AsFeSe(010) slab [P21/c, monoclinic], 11.6 Å film | GGA-PBEsol | work function Φ: 4.7 eV
CdPb4Te5(100) slab [C2/m, monoclinic], 3.9 Å film | HISS (remark: doubtful: it includes the strain energy of another functional's geometry) | surface energy σ: 0.3 J/m2
AlNi6Te2 [Cm, monoclinic], neutral Te_i, 36-atom cell | DFT-LDA | density of states within about 0.4 eV of the Fermi energy: 0.706 states/eV per atom
Co5Mn2Ni [Cmmm, orthorhombic] | MS1 | density of states within about 0.4 eV of the Fermi energy: 0.932 states/eV per atom | near-EF spin polarization: -3.53 % | maximum site-projected spin moment: 2.983 μ_B